First-principles data

the gas-phase reaction GaCl2(iPr-amd) → GaCl2 + iPr-amd (iPr-amd: N,N'-diisopropylacetamidinato) was studied in a collision-limit estimate on CCSD(T)//PBE0-D3(BJ) (remark: not checked against measurements), where its log10 of an upper bound on the high-pressure rate constant in s⁻¹ (200 °C) equals -26.8, its log10 of an upper bound on the high-pressure rate constant in s⁻¹ (300 °C) equals -18.5 and its log10 of an upper bound on the high-pressure rate constant in s⁻¹ (400 °C) equals -12.7.
adsorbed SO₂ on unpassivated Ge(100) with a p(2×2) buckled-dimer reconstruction (molecular adsorbate, areal density 0.78 nm⁻²) was studied in rev-vdW-DF2//r²SCAN+rVV10 (remark: the same calculation in r2SCAN+rVV10 missed its lab check), where its adsorption energy (negative if bound) equals -1.18 eV.
Within RPBE, Cl at the Σ5 (310)[001] symmetric tilt grain boundary in bcc Mo (1.27 solute atoms per nm²) (remark: the same calculation in r2SCAN missed its lab check) is found to have a segregation energy from its most stable site in bulk Mo (negative if bound) (most stable site) of -1.55 eV.
Se on Zr's site at the I2 stacking fault on (0001) in Zr in P63/mmc was studied in r²SCAN, where its distance from Se to its nearest atom (on the site nearest the fault plane) equals 3.092 Å, its distance from Se to its nearest atom (far from the fault) equals 3.144 Å and its relaxation volume (far from the fault) equals -10.6 Å³.
Within r²SCAN+rVV10, ZrCp(NMe2)3 adsorbed on Si(100)-(2×1), with one H on each dimer atom (molecular adsorbate, areal density 0.85 nm⁻²) (remark: not checked against measurements) is found to have an adsorption energy (negative if bound) of -0.68 eV.
A surface Al atom (bonded to 3 N, and to Cl of the adsorbate; level with the adsorbate-free surface's top heavy atom; Al-N 1.84 to 1.92 Å, Al-adsorbate Cl 2.28 Å; one of 2 alike) beside intact adsorbed ZrCl4 on bare AlN(10-10) (coverage 1.08 per nm²) was studied in r²SCAN on r²SCAN+rVV10 geometries, where its Bader charge of Al (ground state) equals 2.40 e and its Bader charge of Al (with the core hole, counting its charge) equals 2.62 e.
An O atom (bonded to 2 Ga and 1 Zn; to 1 In and 2 Ga without the defect; 3.66 Å from the defect) at interstitial H (charge -1; as a hydroxyl; nearest metals Zn at 2.4 Å, Zn at 2.4 Å, In at 2.6 Å, Zn at 2.7 Å and Zn at 2.7 Å) in amorphous phase of In-Ga-Zn-O with 1:3:6 cation stoichiometry was studied in r²SCAN (remark: not checked against measurements; a learned potential made the glass; metals trap two of the electrons, and in HSE06 such forms are almost never as stable as charge +1; without the cell's charged background, about 0.2 eV higher per unit of positive charge; with the core hole its sign may differ), where its initial-state O 1s binding-energy shift (relative to its element's mean in the defect-free film) equals 0.29 eV and its initial-state O 1s binding-energy shift (relative to the same atom without the defect) equals -0.53 eV.
paired Si_Al and C_N substituents at the 180° DW on (213̄0) in wz-AlN (stepped IDB* (a kink each 2½ cells), propagating through movement of those kinks, net defect charge 0, defect coordinates (0.333, 0.667, 0) and (-0.333, 0.333, 0) referred to the cell of the nonpolar parent phase, one defect in each 82 Å² of wall) was studied in r²SCAN+rVV10, where its shortest bond of Si (at its best place at the wall) equals 1.78 Å, its Bader charge of Si (at its best place at the wall) equals 3.10 e, its shortest bond of C (at its best place at the wall) equals 1.78 Å, its Bader charge of C (at its best place at the wall) equals -3.05 e, its shortest bond of Si (in its preferred domain) equals 1.78 Å and its Bader charge of Si (in its preferred domain) equals 3.08 e.
NbNiSi in Pnma (relaxed using the r2SCAN functional, b the shortest axis and c the longest) was studied in LAK, where its ballistic conductance per area (across the (111) plane) equals 0.386 ×10¹⁵ S/m².
Within scalar-relativistic r²SCAN, the H–W pair (neutral atoms, isolated) (lowest-lying state found, rV(r)/(Z_1Z_2) in atomic units) (remark: not checked against measurements) is found to have a screening function (0.07 Å apart) of 0.531, a screening function (0.1 Å apart) of 0.433, a screening function (0.125 Å apart) of 0.371, a screening function (0.15 Å apart) of 0.319, a screening function (0.2 Å apart) of 0.237 and a screening function (0.25 Å apart) of 0.180.
Pd₅TlAs in P4/mmm (DFT-r2SCAN optimised crystal structure) was studied in PBEsol, where its product ρλ of resistivity and mean free path (constant mean free path, along a) equals 41.6 ×10⁻¹⁶ Ω m², its product ρλ of resistivity and mean free path (constant mean free path, along c) equals 25.9 ×10⁻¹⁶ Ω m² and its product ρλ of resistivity and mean free path (constant mean free path, from the conductivity's mean over directions) equals 34.6 ×10⁻¹⁶ Ω m².
He diffusing interstitially in TaN in P6̄m2 (at the highest-energy transition state for diffusion along [001], He coordinated by 3 Ta and 3 N) was studied in r²SCAN (remark: rough, from a coarse k-mesh), where its relaxation volume equals 4.5 Å³.